Simulation summary

crystal; symmetry; case; method; cleavage energy Ecl [J/m2]
cadmium(II) chloride; R-3m, no. 166; sheet, 3 layers; rev-vdW-DF2; 0.20